Computed values

GaCu2Ti (Fm-3m, #225); LDA; near-Fermi-level density of states (DOS, window half-width ≈ 0.2 eV) 0.392 states/eV per atom; mean Fermi velocity ⟨v_F⟩ 5.219 10⁵ m/s
AgRb2F5 (P4/mmm, #123); r2SCAN+rVV10; mean atomic volume 18.9 A^3/atom
Al2MgSe4 (I-42m, #121), under biaxial strain of +3% in the (001) plane; GGA-PBEsol; mean atomic volume 25.4 A^3/atom
GaAl2PAs2 (I-4m2); GGA-PBEsol; harmonic average of the effective mass of holes over crystal directions 0.227 m0; shear modulus (VRH average) 42.71 GPa; Hill-averaged Young's modulus 107.9 GPa; c11 141.8 GPa; c12 30.58 GPa
BiCsS2 (R3m, #160); PBEsol on HSE06 bands + spin-orbit coupling; mean mobility of electrons over crystal directions at room temperature 62.01 cm² V⁻¹ s⁻¹; in-plane (basal) electron mobility at room temperature 81.07 cm² V⁻¹ s⁻¹; electron mobility μ_e in the c direction at room temperature 23.88 cm² V⁻¹ s⁻¹
SiSn (Pmma), +2.4% biaxial strain in the (001) plane; vdW-DF-C09; strain energy 7.446 meV/atom; direction-averaged in-plane stress σ_ip (positive for tension) 1.910 GPa
BiLaO2Te (I4mm, #107); MACE-MPA-0+D3(BJ) (machine-learned potential); K_0 78 GPa
AlInMgTe4 (I-4, #82), uniaxial strain ∥ [100]: -1%; GGA-PBEsol; static relative permittivity 11.2